With r2SCAN+rVV10//rev-vdW-DF2, we obtain for splitting of chemisorbed AlClF into adsorbed AlCl and a fluorine adatom on Al-terminated NiAl(100) (remark: the same calculation in rev-vdW-DF2 missed its lab check) an energy barrier for the surface reaction from the adsorbed initial state of 0.52 eV.
With r2SCAN, we obtain for W at the coherent interface of Ir(111) with Ru(0001) (substituting for Ir 1.1 Å from the interface plane, one solute atom per 0.77 nm², matched at 1:1 surface cells, rotated by 0°, Ru strained by 0.5% and 0.5%) (remark: not checked against measurements; an idealized interface, with no sites tried inside the Ru) an energy change on moving the solute from a substitutional site in bulk Ir to the segregation site of 0.43 eV.
Calculations on the reaction Al-O + HBr → Al-Br + H-O of one molecule with one Al-O bond in Al2SiO5 in non-crystalline form (at the bond with the lowest transition state found) with r2SCAN+rVV10 (remark: barely checked against measurements; a learned potential made the glass; probably about 0.2 eV too low, to judge by coupled cluster on molecules; the search is unsure in glasses with a metal; the molecule may have easier ways to react) yield an energy barrier relative to the most stable pre-reaction complex at the bond of 0.41 eV.
With B3LYP-D4/C-PCM, we obtain for the intermediate minimum on the reaction profile for In–O scission by the Cl⁻ anion in the water-solvated In2O3 model cluster In(OH)2(H2O)-OIn(OH)2(H2O) (3 further explicit waters, etchant at 1 mol/L, a path on which the metal first binds the new group; at this point: with the bond whole and a new group other than water on the metal) an In–O(leaving group) distance of 2.199 Å, a new In–Cl bond length of 2.555 Å and an entering group–reaction centre–leaving group bond angle of 176 deg.
With r2SCAN+rVV10, we obtain for the band of the O-H stretch of OH bonded to Si (one mode per cell) at the reacting site after the step Hf-O-H* + ZnEt2 → Hf-O-ZnEt* + C2H6 (earlier: HfCl4 binds at O-H and loses Cl as HCl, then H2O replaces the grafted group's Cl with OH, releasing HCl (three times)) on Q³ α-cristobalite SiO2(101) surface (4.9 SiOH nm⁻²) (1.6 nm² cell) (remark: such values missed their lab check in r2SCAN+rVV10; the product may have lower forms) a harmonic frequency of 3812 cm^-1, an anharmonic vibrational frequency in the Morse approximation of 3626 cm^-1 and a harmonic frequency of the deuterated isotopologue (D replacing H) of 2776 cm^-1.
Calculations on a surface Cu atom (bonded to 9 Cu, and to N of the adsorbate; level with the adsorbate-free surface's top heavy atom) beside intact adsorbed Co(CO)3(NO) on adsorbate-free Cu (111) facet (coverage 1.14 per nm²) with r2SCAN on r2SCAN+rVV10 geometries yield a ground-state q_Bader(Cu) of 0.17 e and a QTAIM charge of Cu in the presence of the core hole, including the hole's charge of 0.64 e.
With harmonic transition-state theory on RPBE//rev-vdW-DF2, we obtain for the reaction SiCl2I2* → SiClI2* + Cl* on Si-terminated Mo5Si3(110) (remark: DFT didn't follow the whole path) a log10 of the reverse reaction rate per site in s⁻¹ at unit coverages and 300 °C of 3.8 and a log10 of the reactive sticking probability at 300 °C of -8.9.
With r2SCAN+rVV10, we obtain for a neutral Mg atom on In's site in InSb(110) clean surface (1.80 nm² cell) (remark: this method missed its lab check) a segregation energy from the sixth atomic layer to the top atomic layer, negative if favourable of 0.09 eV, a segregation energy from the sixth atomic layer to the second atomic layer, negative if favourable of 0.03 eV, a subsurface segregation energy from layer 6 to layer 3, negative if favored of 0.02 eV and an energy change on moving the atom from the sixth to the fourth layer of -0.01 eV.
Calculations on diffusion of the interstitial C along the coincidence interface of tetragonal MoSi2(110) with two sheets of graphene (matched at 4:13 surface cells, rotated by 13.9°, graphene strained by 2.1% and 1.8%) with r2SCAN+rVV10 (remark: the same calculation in r2SCAN missed its lab check; an idealized interface) yield a ΔE_seg (reference: same defect in bulk MoSi2, negative = segregation favored) of -3.91 eV.
Calculations on a Ga atom (bonded to 2 C, and to N of the surface) of intact adsorbed GaEt3 on adsorbate-free β-Si3N4(0001) (coverage 0.67 per nm²) with HSE06 ΔSCF on r2SCAN+rVV10 geometries (remark: not checked against measurements; the surface is metastable, as it has a lower form; partly dissociated, with a bond stretched by over 18%; at best metastable, as a reacted form is lower) yield a ΔBE Ga 2p3/2 vs. isolated GaEt3 molecule (Ga bonded to 3 C) of 0.57 eV.
With HSE06 ΔSCF, we obtain for a Si atom (bonded to 3 O at 1.62 to 1.67 Å and 1 Si at 2.42 Å; 1.3 Å from the defect's centre; 1.1 Å into the amorphous SiO2 from the SiO2/Hf0.5Zr0.5O2 interface nearest the channel's lower face) at an O vacancy (charge 0; 2.3 Å into the amorphous SiO2 from the SiO2/Hf0.5Zr0.5O2 interface nearest the channel's lower face) in a stack of Si(001)/SiO2/Hf0.5Zr0.5O2 stack (remark: atoms' shifts narrowly missed their lab check; one small model of the interface; includes a wider rearrangement of the stack; the frozen core made Si's shifts 12% too large in test molecules) a Si 2p core-level shift relative to the same atom in the defect-free structure of -1.11 eV.
With PBEsol on HSE06 geometries, we obtain for Ta replacing Al (Ta_Al) in wurtzite aluminium nitride (P63mc, #186) (charge +1, spin 1/2, about Cs symmetry, nucleus: Al with 4 N at 1.86 to 1.90 Å, 3.2 Å from the atom with the most spin, mean of 2 alike) (remark: the sign means little, as η is near 1) a ²⁷Al quadrupolar coupling constant of -3.57 MHz.
With RPBE//rev-vdW-DF2, we obtain for the surface reaction MoI(a) → Mo(a) + I(a) over Si-terminated Mo3Si(110) precovered by Si at 11.8 per nm² (1.35 nm² cell) (remark: the surface itself rearranges; the barrier may be too high, as the path starts above the reactants' lowest state) an energy barrier for the surface reaction from the adsorbed initial state of 0.51 eV and an activation barrier for the back reaction starting from separately adsorbed products of 0.31 eV.
Calculations on an In atom (with a share of the trapped electrons; neighbours O at 2.10, 2.22, 2.24, 2.37 and 2.45 Å; nearest metal In at 2.82 Å; 2.13 Å from the defect) at an O vacancy holding one H (charge -1; as H on metal; the missing O was bonded to 2 In and 2 Zn; nearest metals In at 1.7 Å, In at 2.1 Å, Zn at 2.3 Å, Zn at 2.3 Å and In at 3.2 Å) in amorphous oxide with a metal composition of In:Ga:Zn = 4:2:3 with r2SCAN ΔSCF (remark: not checked against measurements; a learned potential made the glass; metals trap two of the electrons, and in HSE06 such forms are almost never as stable as charge +1; without the cell's charged background, about 0.2 eV higher per unit of positive charge) yield an In 3d core-level binding energy shift relative to the In average in the defect-free film of -0.23 eV.
With r2SCAN on HSE06 geometries, we obtain for Rh replacing Si (Rh_Si) in 4H-carborundum (4H polytype, charge -2, spin 3/2, on the hexagonal site of Si, about C3v symmetry, nucleus: C with 3 Si at 1.82 Å and 1 Rh at 2.07 Å, 2.07 Å from the atom with the most spin, mean of 3 alike) (remark: in a test radical the isotropic part was over 25% off the all-electron value) an isotropic HFCC for ¹³C of 6.88 MHz and a b(¹³C) (where A∥ = a + 2b) of 4.51 MHz.
Calculations on an adlayer of CH3O on Al/Cu-terminated η2-CuAl(001) (axes b < c < a) (1.23 nm² cell) with rev-vdW-DF2 (remark: not checked against measurements; the surface itself rearranges; may be far too high, as forms that rebuild the surface were set aside) yield a mean formation energy per adsorbate at 8.9 per nm², referenced to CH4(g), H2O(g) and H2(g) of -0.12 eV and a mean formation energy per adsorbate at 9.7 per nm², referenced to CH4(g), H2O(g) and H2(g) of 0.05 eV.
With r2SCAN, we obtain for Mg diffusion by exchange with a vacancy in Sc-Al compound ScAl (Pm-3m, #221) (on Al's site, paired with a vacancy of Al) a net atomic charge of Mg from Bader analysis, lowest-energy state of 1.34 e, a μ(Mg) in the lowest-energy state of 0 μ_B, a defect-induced volume change upon relaxation, lowest-energy state of 3.2 Å³, a shortest Mg-Sc distance in the lowest-energy state of 2.94 Å and a shortest Mg-Al distance in the lowest-energy state of 3.29 Å.
With r2SCAN molecular dynamics, we obtain for the recoil ejection of SiO from the surface of Si0.5Ge0.5 (100) (2×1) dimer-reconstructed surface, one H per dimer atom, with 19.6 extra O/nm² (kick along the outward normal to the group SiO as a whole with ligands that it shared with its neighbours, which has 2 Si-O, 1 Si-Ge and 1 O-Si bonds to the surface and whose Si lies 4.75 Å below the highest atom, 1.22 nm² cell at 0 K, one trajectory after a recoil of 16.37 eV) (remark: may be off, as the trajectory didn't conserve energy well) a restoring force on SiO at 6.51 fs of 8.91 eV/Å, a restoring force on SiO at 13.8 fs of 9.06 eV/Å, a restoring force on SiO at 22.59 fs of 6.34 eV/Å, a restoring force on SiO at 36.09 fs of 3.53 eV/Å, a restoring force on SiO at 54.09 fs of 2.50 eV/Å and a restoring force on SiO at 87.09 fs of -0.54 eV/Å.
With r2SCAN ΔSCF on r2SCAN+rVV10 geometries, we obtain for a C atom (bonded to H and 2 C) of intact adsorbed acetylacetone (enol) on bare amorphous Al2O3 substrate (coverage 0.90 per nm²) (remark: not checked against measurements; one small patch, and a learned potential made the glass; at best metastable, as a reacted form is lower) a C 1s core-level shift with respect to the C bound to H and 2 C atoms in gaseous Hacac of -0.39 eV, an initial-state part of the C 1s shift (relative to C bonded to H and 2 C in gaseous Hacac) of 0.50 eV and a final-state (screening) part of the C 1s shift (relative to C bonded to H and 2 C in gaseous Hacac) of -0.89 eV.
With ωB97M-V//ωB97X-D3(BJ), we obtain for the gas-phase oxidative addition IrCl(CO)3 + SiH2Cl2 → IrH(SiHCl2)Cl(CO)3 (remark: this method missed its lab check on transition metals' reaction enthalpies) a reaction enthalpy ΔHr (298 K) of -82.1 kJ mol⁻¹, a ΔrG(100 °C, 1 bar) of -16.3 kJ mol⁻¹, a ΔrG(200 °C, 1 bar) of 2.3 kJ mol⁻¹, a ΔrG(300 °C, 1 bar) of 20.7 kJ mol⁻¹ and a ΔrG(400 °C, 1 bar) of 39.1 kJ mol⁻¹.
Calculations on an O atom (bonded to 1 In and 2 Ga; 3.20 Å from the defect) at interstitial H (charge -1; as H on metal; nearest metals Ga at 1.6 Å, Ga at 2.3 Å, Ga at 2.4 Å, Ga at 2.8 Å and Ga at 3.0 Å) in indium gallium oxide (amorphous, 1 In per 5 Ga) with r2SCAN (remark: such values missed their lab check; a learned potential made the glass; usually not the lowest form at this charge) yield a NQCC C_Q for ¹⁷O of 5.59 MHz and an EFG tensor asymmetry of 0.75.
Calculations on one H2O molecule in Na2Si2O5 in non-crystalline form with r2SCAN+rVV10 (remark: not checked against measurements; a learned potential made the glass; for the intact gas, which may also react with the glass; in some cells one of the path's saddles is unconfirmed, so the barrier may be too low, or a lower path may be missing) yield a permeation energy barrier ΔE_perm (top of the easiest pathway through the glass, with the free gas as zero), median value for 5 cells of 0.14 eV, a permeation barrier height ΔE‡ + ΔZPE (highest point of the easiest path through the glass minus the free gas, median of 5 cells) of 0.23 eV, a median migration energy Em of 5 model cells (deepest site to the peak of the lowest-barrier path across the glass) of 1.35 eV and a ZPVE-corrected diffusion energy barrier (top of the easiest percolation path through the glass, lowest-energy site taken as zero, median over 5 cells) of 1.37 eV.
With HSE06, we obtain for interstitial H in amorphous In-Al oxide (In:Al = 2:1) (remark: a learned potential made the glass; not checked against measurements) a standard deviation across sites of the minimum activation energy for a single proton jump to another O, in the +1 charge state of 0.20 eV.
With r2SCAN ΔSCF on r2SCAN+rVV10 geometries, we obtain for a surface O atom (bonded to 2 Hf, and to Co of the adsorbate; 0.1 Å above the adsorbate-free surface's top heavy atom) beside reacted dicobalt hexacarbonyl tert-butylacetylene (rearranged) on clean m-HfO2(-111) (coverage 0.76 per nm²) (remark: its lab check passed, but had no case like this; other products may be lower; less sure, as electrons probably drifted into a level that the hole pulls down) a binding energy Eb of the oxygen 1s level with respect to the vacuum level of the surface without adsorbates (calibrated to one measured line) of 534.90 eV, an O 1s relative binding energy (substrate line set to zero) of -0.58 eV and a final-state (screening) contribution to the O 1s binding energy shift from the substrate line of -0.20 eV.